DFT results

r²SCAN+D4 run on B2BaSe5Sr [P1] (remark: doubtful) finished: mean electron mass = 1.54 m_e